Computed values

Formula; Symmetry; Case; Theory; Result; experiment
Se; P3₁21, No. 152; +1.5% biaxial strain parallel to (0001); PBE+D3(BJ); lowest optical phonon at the zone centre (negative if imaginary) 121.6 cm⁻¹; -
B1 AlAs; -; -; MACE-MPA-0 (machine-learned potential); "shear modulus (Hill average) 38.17 GPa; Young's modulus (Hill average) 99.12 GPa; elastic constant C11 152.7 GPa; elastic constant C12 46.66 GPa; elastic constant C44 30.56 GPa; Poisson's ratio (Hill average) 0.298"; AlAs (F-43m): shear modulus 42.4 GPa, Young's modulus 116 GPa, Poisson's ratio 0.27